DFT results

Compound, Symmetry, Case, Theory, Calculated VBM–CBM gap [eV]
LaO8Si2Ta, "I-4m2, #119", -, HSE03, 4.41
Ge2N4Si, "Cc, #9", -, DFT-PBEsol, 2.59
Al4Zn, "Ccce, #68", -, vdW-DF, 0.00
HfN6Ta3Zr2, "Pmm2, #25", -1% biaxial strain in the (010) plane, r²SCAN+SOC, 0.00